the reaction Ir(C2H4)2(Cp)* → Ir(cyclo[CCHCHCHCH])(C2H4)2* + H* on Ir(211) was studied in harmonic transition-state theory on RPBE//rev-vdW-DF2 (remark: the barrier may be far too high, as the path may not begin at the reactant's lowest pose; it probably has a faster way to split), where its log10 of the reaction probability per collision from the gas (300 °C) equals 0.0.

Within harmonic transition-state theory on optB88-vdW//rev-vdW-DF2, the reaction Ru(dmpd)2* → Ru(CH3C(CH)CHC(CH2)CH3)(dmpd)* + H* on Ru(0001) precovered with 5.0 O per nm² (1.59 nm² cell, dmpd: 2,4-dimethylpentadienyl) (remark: the same calculation in rev-vdW-DF2 missed its lab check on clean surfaces' barriers; any barrier to entering the layer is left out; may be too fast, as any rise to the separated fragments isn't counted) is found to have a log10 of the reaction probability per collision from the gas (300 °C, if the layer doesn't block it) of 0.0.

Within harmonic transition-state theory on optB88-vdW//rev-vdW-DF2, the reaction MoCp(CO)2(NO)* → MoCp(CO)2* + NO* on Mo(110) precovered with 11.4 O per nm² (1.75 nm² surface supercell) (remark: the same calculation in rev-vdW-DF2 missed its lab check on clean surfaces' barriers; the layer has a lower arrangement that the search missed; the layer rearranges into a higher form than its reference, and a lower one may exist; may be too fast, as any rise to the separated fragments isn't counted) is found to have a log10 of the reaction probability per collision from the gas (300 °C, if the layer doesn't block it) of 0.0.

Rh(hfac)(CO)₂(ads) → Rh(CF₃C(O)CC(CF₃)O)(CO)₂(ads) + H(ads) on Rh(211) bearing 5.6 CH₃ per square nanometre (1.78 nm² cell, hfac: hexafluoroacetylacetonate) was studied in harmonic transition-state theory on RPBE//rev-vdW-DF2 (remark: may be too fast, as any rise to the separated fragments isn't counted), where its log10 of the reaction probability per collision from the gas (300 °C, if the layer doesn't block it) equals -38.7.